r²SCAN ΔSCF on r²SCAN+rVV10 geometries run on clean GaAs(110) surface, surface As atom (bonded to 3 Ga, and to Cl of the adsorbate; 0.4 Å below the adsorbate-free surface's top heavy atom) beside reacted Cl2 (split into Cl (on As) and Cl (on Ga)), coverage 0.74 per nm² (remark: its lab check passed, but had no case like this; other products may be lower) finished: XPS chemical shift of As 3d5/2 from the substrate component = 1.19 eV, initial-state contribution to the substrate-referenced arsenic 3d5/2 binding-energy shift = 0.94 eV, final-state component of the As 3d5/2 CLS (referenced to the substrate line) = 0.25 eV
PBEsol ΔSCF on r²SCAN+rVV10 geometries run on α-cristobalite SiO2(101) surface with 4.9 single silanol groups per nm², As atom (in a molecule with no bond to the surface; bonded to 3 C) of intact adsorbed AsEt3, coverage 0.61 per nm² (remark: not checked against measurements) finished: core-level As 3d5/2 binding-energy shift (relative to As bonded to 3 C in gaseous AsEt3) = 0.02 eV
PBEsol ΔSCF on r²SCAN+rVV10 geometries run on clean In0.5Ga0.5As(110) surface, surface As atom (bonded to 2 Ga and In, and to F of the adsorbate; 0.6 Å below the adsorbate-free surface's top heavy atom) beside reacted XeF2 (split into Xe (with no bond to the surface), F (on Ga) and F (on As)), coverage 0.69 per nm² (remark: its lab check passed, but had no case like this; the alloy is an ordered stand-in; other products may be lower) finished: XPS chemical shift of As 3d5/2 from the substrate component = 1.26 eV